Simulation summary

Ni-Pt compound Ni₅Pt₆ [P1, no. 1], (2̄11) slab, top layer Ni₅Pt₆, then Ni₅Pt₆ / r2SCAN / mean surface energy 1.76 J/m² / mean tensile surface stress averaged over directions 3.2 N/m
La2RhAl3 [P63/mmc], (0001) surface, ending in Rh over La and, on the other side, ending in La over 3 Al / r2SCAN / mean surface energy 1.38 J/m² / mean tensile surface stress averaged over directions 2.7 N/m
C₁₆H₁₂CdN₁₀S₂ (010) [P1̄, no. 2], top layer N, then C and S and, on the other side, top layer H, then H and C / r²SCAN+rVV10 / mean surface energy 0.19 J/m² / filled surface states above valence top 0.31 eV / empty surface states below conduction bottom 0.22 eV / mean tensile surface stress averaged over directions 0.1 N/m
C14 Laves phase TiCr₂ (0001), top layer Ti, then Cr and, on the other side, top layer 3 Cr, then Ti / r2SCAN / mean surface energy 3.38 J/m² / mean tensile surface stress averaged over directions 2.2 N/m
magnesium ruthenium oxide (MgRu₂O₆) [P321, no. 150], (0001) slab, top layer 6 O (out of 9 O), then Mg₂Ru₃ and, on the other side, top layer 3 O (out of 9 O), then MgRu₃, 9 O and Mg₂Ru₃ / r2SCAN / mean surface energy 1.51 J/m² / mean tensile surface stress averaged over directions -1.4 N/m
InTe5 [Cm], (100) surface, ending in Te over Te and Te and, on the other side, ending in Te over Te and In / r²SCAN+rVV10 / mean surface energy 0.34 J/m² / mean tensile surface stress averaged over directions 0.3 N/m
V7S8 [P-1], (100) surface, ending in 2 S over V and, on the other side, ending in 2 S over 4 V, 2 S, 2 S and 2 V / r2SCAN / mean surface energy 1.13 J/m² / mean tensile surface stress averaged over directions 0.5 N/m
Lu-Cu compound LuCu₅ [F4̄3m, no. 216], (110) slab, top layer 2 Cu, then LuCu₃ and, on the other side, top layer LuCu₃, then 2 Cu / r2SCAN / mean surface energy 1.71 J/m² / mean tensile surface stress averaged over directions 1.3 N/m
CdZnTe2 [Cm], (11-1) surface, ending in CdZnTe2 over CdZnTe2 / r²SCAN+rVV10 / mean surface energy 0.35 J/m² / mean tensile surface stress averaged over directions 0.3 N/m
cubic zirconium oxysulfide (111), top layer 3 S, then 3 Zr and, on the other side, top layer 3 O, then Zr / r2SCAN / mean surface energy 0.85 J/m² / mean tensile surface stress averaged over directions 2.8 N/m
švenekite (calcium dihydrogen arsenate), (011̄) slab, top layer H (out of HO), then O (out of HO), O, a half layer of H, As, H (out of HO), O, O (out of HO) and O / r2SCAN / mean surface energy 0.31 J/m² / filled surface states above valence top 0.35 eV / mean tensile surface stress averaged over directions 0.3 N/m
copper vanadium oxide (CuV₆O₁₅) [P1̄, no. 2], (010) slab, top layer Cu, then 2 O, Cu, 2 O, 3 O, O, 2 V, 2 O and V and, on the other side, top layer 2 O, then 3 O / r2SCAN / mean surface energy 0.51 J/m² / mean tensile surface stress averaged over directions -0.1 N/m
YbRu3B2 [P6/mmm], (0001) surface, ending in YbB2 over 3 Ru and, on the other side, ending in 3 Ru over YbB2 / r2SCAN / mean surface energy 2.58 J/m² / mean tensile surface stress averaged over directions -0.2 N/m
potassium strontium niobium chloride (K₂SrNb₆Cl₁₈) [R3̄, no. 148], (101̄1) slab, top layer Cl, then Sr and, on the other side, top layer Cl, then 2 Cl / r2SCAN / mean surface energy 0.23 J/m² / mean tensile surface stress averaged over directions 0.0 N/m
Y4IrTe2Se [P2/m], (001) surface, ending in half a plane of Te over 2 Y / r²SCAN+rVV10 / mean surface energy 1.05 J/m² / mean tensile surface stress averaged over directions 0.3 N/m
indium vanadium oxide (In₂V₂O₇) [Cm, no. 8], (110) slab, top layer O, then V and, on the other side, top layer O, then O and V / r²SCAN+U / mean surface energy 1.10 J/m² / filled surface states above valence top 0.29 eV / mean tensile surface stress averaged over directions 0.1 N/m
La-Ni-Rh compound LaNi₄Rh [Cmmm, no. 65], (001) slab, top layer LaNi₂, then Ni₂Rh and, on the other side, top layer Ni₂Rh, then LaNi₂ / r2SCAN / mean surface energy 2.02 J/m² / mean tensile surface stress averaged over directions 1.3 N/m
Ca-Cr-Al compound CaCr₂Al₂₀ [Fd3̄m, no. 227], (111) slab, top layer 3 Al, then CrAl₃ and, on the other side, top layer Ca, then 3 Al / r2SCAN / mean surface energy 1.00 J/m² / mean tensile surface stress averaged over directions 2.3 N/m
CuIn [P6/mmm], (10-11) surface, ending in In over CuIn and, on the other side, ending in 2 Cu over In / r2SCAN / mean surface energy 0.96 J/m² / mean tensile surface stress averaged over directions 1.0 N/m
SrCaLaBiO6 [Pc], (001) surface, ending in half a plane of O over O and CaBi and, on the other side, ending in half a plane of O over O and SrLa / r2SCAN / mean surface energy 1.28 J/m² / mean tensile surface stress averaged over directions -0.1 N/m
LuB2C2 [P4/mbm], (001) surface, ending in Lu over B2C2 and, on the other side, ending in B2C2 over Lu / r2SCAN / mean surface energy 1.78 J/m² / mean tensile surface stress averaged over directions 1.6 N/m
full-Heusler Co₂MnGe (100), top layer 2 Co, then MnGe and, on the other side, top layer MnGe, then 2 Co / r2SCAN / mean surface energy 2.20 J/m² / mean tensile surface stress averaged over directions 2.8 N/m
MnCoRhGa [F-43m], (111) surface, ending in Mn over Rh and, on the other side, ending in Co over Ga / r2SCAN / mean surface energy 2.05 J/m² / mean tensile surface stress averaged over directions 1.5 N/m
V3Co [Pm-3n], (100) surface, ending in V over V2Co and, on the other side, ending in V2Co over V / r2SCAN / mean surface energy 3.20 J/m² / mean tensile surface stress averaged over directions 3.1 N/m
Sc6Al2O [Fm-3m], (110) surface, ending in 3 Sc (out of 4 Sc) over Sc2Al2O and, on the other side, ending in Sc (out of 4 Sc) over Sc2Al2O / r2SCAN / mean surface energy 1.59 J/m² / mean tensile surface stress averaged over directions 1.3 N/m
Zr8N5 [P-4m2], (101) surface, ending in half a plane of Zr over Zr2N2 and, on the other side, ending in half a plane of Zr over Zr2N / r2SCAN / mean surface energy 2.15 J/m² / mean tensile surface stress averaged over directions 2.0 N/m
TiNb5Ir2 [P-4m2], (001) surface, ending in Ti over Nb2Ir and, on the other side, ending in Nb2Ir over Nb / r2SCAN / mean surface energy 2.67 J/m² / mean tensile surface stress averaged over directions 3.0 N/m
Sr-Mg-Cu compound Sr₂Mg₃Cu₂ [C2/m, no. 12], (201̄) slab, top layer Mg, then Cu, Mg and Cu and, on the other side, top layer 2 Sr, then Mg / r2SCAN / mean surface energy 0.69 J/m² / mean tensile surface stress averaged over directions 0.4 N/m
neodymium platinum oxide (Nd₂Pt₂O₇) [Fd3̄m, no. 227], (331) slab, top layer O, then 2 Pt (out of NdPt₃), O and O and, on the other side, top layer 2 O, then NdPt (out of NdPt₃) and 2 O / r2SCAN / mean surface energy 1.52 J/m² / mean tensile surface stress averaged over directions 1.5 N/m
YPdGe [Imm2], (031) surface, ending in Y3PdGe2 over Pd and, on the other side, ending in Y3PdGe over Pd / r2SCAN / mean surface energy 1.18 J/m² / mean tensile surface stress averaged over directions 1.0 N/m
Ti3AlC [Pm-3m], (111) surface, ending in C over Ti3Al and, on the other side, ending in Ti3Al over C / r2SCAN / mean surface energy 2.68 J/m² / mean tensile surface stress averaged over directions 1.3 N/m
barium bismuth selenide (BaBi₂Se₄) [Cmcm, no. 63], (001) slab, top layer Se, then Bi and, on the other side, top layer BaSe, then Se / r²SCAN+rVV10 / mean surface energy 0.42 J/m² / mean tensile surface stress averaged over directions -0.3 N/m